- ilmenite-type MgSiO<sub>3</sub>, (11-20) in-plane biaxial strain of +3%: r2SCAN optical absorption threshold at 10 per micron 7.446 eV, reflectance R at λ = 589 nm 7.006 %, refractive index at 589 nm 1.720, extinction coefficient k at 589 nm 0.000, refractive index at 193 nm 1.946, extinction coefficient k at 193 nm 0.002; vs measured: unstrained MgSiO3 (phase not stated): refractive index = 1.65 (at 589 nm)
- MoO<sub>2</sub> [Pa-3, No. 205]: r2SCAN density 6.776 g/cm³, average nearest-neighbor distance ⟨d<sub>NN</sub>⟩ 2.046 angstrom, unit cell dimension a 5.006 angstrom, average Mo-site bond length (6 nearest neighbors) 2.046 angstrom; vs measured: MoO2 (rutile-type): density = 6.47 g/cm³
- Y2Mn3NiSi4 [P-4m2]: PBEsol theoretical bandgap 0.00 eV
- BaSrZrTiO6 [F-43m], +4.5% uniaxial strain along [001], other dimensions held: HSE06 theoretical lowest direct band-gap energy E<sub>dir</sub> 3.675 eV
- Ni<sub>5</sub>Sn [R32, No. 155], moments aligned ferromagnetically: AM05 magnetization M 0.00 Bohr magnetons per atom
- Cd<sub>3</sub>HgSe<sub>4</sub> [Pm, No. 6], (100) in-plane biaxial strain of -3.6%: r2SCAN theoretical lowest direct band-gap energy E<sub>dir</sub> 0.464 eV
- In<sub>2</sub>O<sub>3</sub> [C2/m, No. 12], at the lattice parameters of Sc<sub>2</sub>O<sub>3</sub>: r2SCAN average nearest-neighbor distance ⟨d<sub>NN</sub>⟩ 2.083 angstrom, average In-site bond length (first coordination sphere) 2.169 angstrom
- V<sub>2</sub>MoO<sub>6</sub> [P-31m, No. 162]: PBEsol volume 10.0 Å^3/atom